PBEsol predicts that the neutral V_Co defect (site 1 of 2) in TiMoCo6 [P-6m2] (24-atom cell) has a DOS near E_F (about ±0.4 eV) of 1.202 states/eV per atom.
PBEsol predicts that the TiMoSi4(001) surface [P2/c] (5.9 Å film) has an average distance from each atom to its closest neighbor of 2.456 Å, an extent of the slab's atomic coordinates along the surface normal of 4.667 Å and a min. internuclear distance of 2.404 Å.